DFT results

## cubic HfRhZnAl in F4̄3m
r2SCAN results
bulk modulus B: 162 GPa